trigonal NbPt2SSe5 (space group #156); MS1; electronic density of states near the Fermi level (within about 0.2 eV): 0.265 states/eV per atom
Ti2TaMo5 (space group P4/mmm); r2SCAN; formation enthalpy: -0.10 eV atom⁻¹
rhombohedral potassium lithium strontium phosphide (K2Li2SrP2) (space group #166); HSE06; computed band gap: 0.00 eV
CH6BF4N3 (space group R3m); LDA (remark: doubtful); mh* (harmonic average over directions): 3.696 mₑ
L12 PtNi3, spins alternating (111) planes; OFR2; computed band gap: 0.00 eV
AuCuBi2O2S2 (space group P-4m2); rev-vdW-DF2; frequency of the lowest Γ-point optical mode (negative values denote imaginary frequencies): -122.5 cm-1; optical absorption threshold at 10 per micron: 1.299 eV; reflectance R at λ = 589 nm: 33.67 %; refractive index n (λ = 589 nm): 3.456; extinction coefficient at 589 nm: 0.993; refractive index n (λ = 193 nm): 1.778
C15 LaOs2; PBEsol+SOC; electronic density of states near the Fermi level (within about 0.2 eV): 1.130 states/eV per atom
monoclinic Ba2GeSe2S2 (space group #11); r2SCAN; cell volume per atom: 29.7 Å3/atom
LiFeHfSnO6 (space group R3); HSE06 (remark: not the ground state); highest spin magnetic moment among all atomic sites: 4.188 μ_B
orthorhombic Hg6S5Se (space group #21); r2SCAN; formation enthalpy: -0.23 eV atom⁻¹
monoclinic intermetallic Au8Ag3 (space group #12); EAM (force field); G_VRH: 31.99 GPa; Young's modulus E in the Hill approximation: 89.77 GPa; Poisson's ratio νH in the Hill approximation: 0.403; polycrystalline P-wave velocity: 3.398 km/s; aggregate shear-wave velocity VS: 1.369 km/s; Debye temperature (elastic): 180.2 K
triclinic C14H22CuN4 (space group #2), at 1 GPa; optB88-vdW+U; net spin moment: 0.02 Bohr magnetons per atom
tetragonal intermetallic CoAg2Cu2 (space group #139), +1% biaxial strain in the (001) plane; HSE06; electronic density of states near the Fermi level (within about 0.2 eV): 0.235 states/eV per atom; spin polarization near the Fermi level: -7.65 %; highest spin magnetic moment among all atomic sites: 1.875 μ_B
tetragonal intermetallic Sc3Pd2Hg (space group #123), on the lattice of Sc3Cu2Hg; r2SCAN (remark: doubtful); electronic density of states near the Fermi level (within about 0.2 eV): 0.703 states/eV per atom
tetragonal silver beryllium fluoride (Ag3Be2F7) (space group #139), at 16 GPa; HSE06; computed band gap: 2.35 eV
tetragonal intermetallic Ni2PdAl (space group #123); EAM (force field); bulk elastic modulus: 100 GPa
L21 TiRu2Al; rVV10; cell volume per atom: 14.3 Å3/atom
Ca3Cu2O4Cl2 (space group I4/mmm), +2% biaxial strain in the (100) plane; r2SCAN; electronic density of states near the Fermi level (within about 0.4 eV): 0.144 states/eV per atom; E_strain: 3.856 meV/atom; average of the two in-plane principal stresses (tension taken as positive): 2.320 GPa
monoclinic intermetallic La8Cu2Ag (space group #12), -2.4% biaxial strain in the (010) plane; r2SCAN; unit-cell parameter a: 18.42 angstrom; lattice parameter b: 5.402 angstrom; c lattice constant: 6.959 angstrom; crystal density: 6.793 g/cm³; mean distance to the closest neighbouring atom: 2.933 angstrom; minimum distance from La to its nearest neighbors: 2.807 angstrom
orthorhombic iron distannide (FeSn2) (space group #70), spins alternating (001) planes; HSE06; computed band gap: 0.00 eV
monoclinic vanadium cobalt selenide (V4CoSe8) (space group #12); PBEsol; formation enthalpy: -0.69 eV atom⁻¹
layered perovskite dirubidium manganese tetrafluoride; r2SCAN0; net spin moment: 0.71 Bohr magnetons per atom
tetragonal barium hafnium oxide (Ba4Hf3O10) (space group #139), -2% uniaxial strain along [001]; PET-OMAD-S (machine-learned potential); E_strain: 4.359 meV/atom; uniaxial stress (tension positive): -4.720 GPa
hexagonal manganese tungsten phosphide (MnWP2) (space group #194); HSE06; net spin moment: 1.25 Bohr magnetons per atom
monoclinic intermetallic Ni3Cu7 (space group #12); r2SCAN; formation enthalpy: 0.03 eV atom⁻¹
tetragonal cadmium diarsenide (CdAs2) (space group #98), +1.6% biaxial strain in the (100) plane; HSE06; cell volume per atom: 25.7 Å3/atom
rhombohedral Cd5S3SeTe (space group #160), at 8 GPa; HSE06; computed band gap: 0.00 eV
trigonal Hg2Cd6S7Se (space group #156), on the lattice of Pb2Cd6S7Se; r2SCAN; median ħω of optical transitions: 4.659 eV
monoclinic palladium nickel silicide (Pd2NiSi4) (space group #12), -0.8% uniaxial strain along [100]; LDA; electronic density of states near the Fermi level (within about 0.2 eV): 0.341 states/eV per atom
monoclinic TaRe3S5Te3 (space group #6); MS-B86bl (remark: doubtful: it includes the strain energy of another functional's geometry); formation enthalpy: -0.30 eV atom⁻¹
monoclinic C2H5O3Re (space group #14), at 6 GPa; SCAN (remark: doubtful); mh* (harmonic average over directions): 3.236 mₑ
Hf4C2GeZn (space group P-6m2); WC; electronic density of states near the Fermi level (within about 0.2 eV): 0.463 states/eV per atom